Simulation summary

Within DD-PBE0, one added water molecule (whole or as two hydroxyls) in amorphous In-Ga-Zn oxide (In:Ga:Zn = 4:2:3) (at a site beside a void where it rests at charge 0 as two hydroxyls, with O bonded to In at 2.19 Å, In at 2.19 Å, Ga at 2.29 Å, and O bonded to In at 2.13 Å, In at 2.16 Å, Fermi level at the conduction band minimum, against water vapour) (remark: a learned potential made the glass; not checked against measurements, and a related check on crystals missed; without dispersion; one site in one model) is found to have a defect formation energy E^f[X^q] for q = 0 of -0.49 eV. the unimolecular decomposition WH2Cl2⁻ → H + WHCl2⁻ in vacuum was studied in ωB97M-V//ωB97X-D3(BJ) (remark: not checked against measurements), where its reaction energy for dissociation at 0 K equals 2.95 eV. A C atom (bonded to N and 2 C; C-N 1.35 Å, C-C 1.41 to 1.43 Å) of intact adsorbed benzotriazole on bare RuAl(110) (coverage 1.00 per nm²) was studied in r²SCAN ΔSCF on r²SCAN+rVV10 geometries (remark: its lab check passed, but had no case like this), where its binding energy E_b of the carbon 1s level with respect to the Fermi energy after calibration to one experimental line equals 285.45 eV. the gas-phase reaction SnF4(AsH3) → SnF4 + AsH3 was studied in a collision-limit estimate on ωB97M-V//PBE0-D3(BJ) (remark: not checked against measurements; at the collision or kT/h limit), where its log10 of an upper bound on the high-pressure rate constant in s⁻¹ at 400 °C equals 13.1. Within transition-state theory on optB88-vdW//r²SCAN+rVV10, the reaction O-H* + Ru(tmm)(CO)3 → O-Ru(CO)3(tmm·H)* (Ru(tmm)(CO)3 = tricarbonyl(trimethylenemethane)ruthenium) at a full inhibitor layer of butanoic acid (bound by nPrCOOH + OH* → C4H7O2* + H2O; 3.4 per nm²) on amorphous SiO2 with 4.1 OH per nm² (1.45 nm² cell, gas at 10 Pa) (remark: not checked against measurements; an unconfirmed saddle; one patch of a glass that a learned potential made; the product can fall back, so it assumes a further step that takes 1 s; the slab has a lower form; with estimated vibrations) is found to have a log10 of the net rate per site in s⁻¹ at 150 °C, ignoring competing reactions of -20.9, a log10 of the net rate per site in s⁻¹ at 250 °C, ignoring competing reactions of -19.6 and a log10 of the net rate per site in s⁻¹ at 350 °C, ignoring competing reactions of -18.8. Within optB88-vdW//rev-vdW-DF2, TaI4 adsorbed on Al-terminated Al3Ta(110) (remark: the same calculation in rev-vdW-DF2 missed its lab check) is found to have an E_ads (negative if bound) of -3.50 eV and a formation energy referenced to solid Ta and gas-phase HI and H2 of -5.85 eV. The band of the antisymmetric C-H stretch of CH3 bonded to Si (the lower in wavenumber of 2 such; 2 modes per cell) at the reacting site after the step SiMe3(NMe2) → SiMe3* + NMe2* on bare AlN(10-10) (cell covering 0.9 square nanometres) was studied in r²SCAN+rVV10 (remark: not checked against measurements; the product may have lower forms), where its IR intensity per cell from the dynamic dipole normal to the surface equals 2.6 km/mol. Within r²SCAN-D4//ωB97X-D3(BJ), dissociative electron attachment to gas-phase AsH2 yielding H⁻ and AsH (remark: not checked against measurements) is found to have a thermodynamic energy threshold E_thr at 0 K of 2.26 eV.